Cu3F2Mn2O4 (space group C2/m) by r2SCAN+rVV10 -> mass density 5.36 g/cm^3, energy relative to competing phases 187 meV per atom, E_coh 4.42 eV per atom, DOS at the Fermi level 0.19 per eV per atom
TlCuF3 (space group I4/mcm) by r2SCAN -> mass density 7.50 g/cm^3, energy relative to competing phases -33 meV per atom, E_coh 3.63 eV per atom
LiNbO6W (space group P-42_1m) by HSE06 -> enthalpy of formation -2.41 eV per atom
Cl4CrNaTl (space group Pmmm) by r2SCAN -> volume per atom 31.8 Å^3/atom
ClIrTe2 (space group Pca2_1) by HSE06 -> computed minimum direct energy gap 1.92 eV
IrScSi (space group P-62m) by r2SCAN -> mass density 9.39 g/cm^3, energy relative to competing phases 50 meV per atom, E_coh 6.46 eV per atom, DOS at the Fermi level 0.26 per eV per atom
K2MnBi2 (space group Ibam) by r2SCAN -> enthalpy of formation -0.31 eV per atom
VMnGe (space group P-62m) by r2SCAN -> B0 105 GPa